Computed values

Compound & Space group & System & Functional & Remark & Defect formation energy E^f for a mid-gap Fermi level [eV] \\
\hline
Al$_4$Ba$_3$O$_9$ & P$\bar{1}$, no. 2 & Ba-site K, site 2i at 0.3 0.22 0.46, in the growth that favours it most & r²SCAN with HSE06 band edges & further charges may be stable & 0.25 \\
Ba$_5$SnTe$_6$ & C2/m, no. 12 & Sn vacancy, in the growth that favours it most & r²SCAN+rVV10 with HSE06 band edges & - & 0.79 \\